Task: estimate the WC result for the (100) facet of In2O3 [C2/m, no. 12] (17.4 Å slab).
Answer: computed VBM–CBM gap 0.75 eV
When bulk In2O3 (bixbyite, Ia-3) is measured, the optical gap is 3.71 eV.

Task: estimate the HSEsol result for a 2D form of Cd2SbPS6 [Cm, no. 8] (1L).
Answer: computed VBM–CBM gap 2.49 eV

Q: What does HSE06@PBE give for Ge2STe [R3m]?
A: The computed VBM–CBM gap is 0.56 eV.

Task: estimate the DFT (PBE) result for CdS [P63/mmc].
Answer: computed VBM–CBM gap 0.76 eV
As measured, CdS (wurtzite, P63mc) has a band gap of 2.42 eV (at Γ).

Task: estimate the HSE06@PBE result for the (110) facet of cubic AlSb (19.6 Å slab).
Answer: computed VBM–CBM gap 1.18 eV
Experiment gives bulk AlSb (F-43m) a band gap of 1.65 eV (300 K).

Task: estimate the r2SCAN meta-GGA result for the (110) facet of B2 MgSc [Pm-3m, no. 221] (7.6 Å slab).
Answer: computed VBM–CBM gap 0.00 eV

Task: estimate the HSE06 hybrid DFT result for the (100) surface of Si3GeSn2 [Imm2] (4.2 Å film, hydrogen-capped).
Answer: computed VBM–CBM gap 2.06 eV

Task: estimate the PBE0@PBE result for ordered Mg0.25Zn0.25Hg0.5Te [I-4, no. 82].
Answer: computed VBM–CBM gap 1.91 eV